Crystal	Symmetry	Method	Result
Tl$_{2}$Hg$_{2}$CdSe$_{4}$	C2/m, #12	r2SCAN+rVV10	shear modulus 12 GPa; Young's modulus 31 GPa
Ni$_{3}$Pd$_{3}$In$_{2}$Si	P$\bar{6}$2m, #189	DFT (r2SCAN)	computed band gap 0.0 eV
EuB$_{2}$O$_{3}$F$_{2}$	P321, #150	r2SCAN+rVV10	computed least direct gap 2.82 eV
Cs$_{2}$InGaBr$_{6}$	Fm$\bar{3}$m, #225	r2SCAN+rVV10	density 4.50 g/cm³; energy above competing phases 70 meV/atom; cohesive energy 2.97 eV/atom
ScB$_{3}$C$_{3}$	Pm$\bar{3}$n, #223	DFT (PBE)	density 3.57 g/cm³; energy above competing phases 445 meV/atom; cohesive energy 6.57 eV/atom; states at Fermi level 0.29 per eV per atom
EuRuRhP$_{2}$	I$\bar{4}$m2, #119	DFT (r2SCAN)	volume 18 Å³/atom
LiMgAg3Al	I4/mmm	DFT (r2SCAN)	shear modulus 32 GPa; Young's modulus 85 GPa
VSb	Cmcm, #63	DFT (r2SCAN)	largest atomic moment 2.20 μB; magnetisation 0.00 T; size of the spin polarisation at Fermi level 0.0 %; lead of parallel spins over the best other order -189 meV per magnetic atom
BaHf(BO$_{3}$)$_{2}$	R$\bar{3}$m, #166	DFT (PBE)	magnetic moment 0.0 μB/atom
Mn$_{2}$IrGe	P4/mmm, #123	DFT (r2SCAN)	largest atomic moment 3.69 μB; magnetisation 0.00 T; size of the spin polarisation at Fermi level 0.0 %; lead of parallel spins over the best other order -120.4 meV per magnetic atom
VBeGe	P63/mmc	DFT (r2SCAN)	largest atomic moment 1.71 μB; magnetisation 0.00 T; size of the spin polarisation at Fermi level 0.0 %; lead of parallel spins over the best other order -196 meV per magnetic atom
GdAu$_{2}$Sn	Fm$\bar{3}$m, #225	DFT (r2SCAN)	shear modulus 17 GPa; Young's modulus 48 GPa